First-principles data

We ran GGA-PBE on Ruddlesden–Popper Sr3Ti2O7 in I4/mmm and found that its bulk modulus B0 is 138 GPa. When TaRhP in Pnma is calculated with r²SCAN, the bulk modulus B0 is 259 GPa.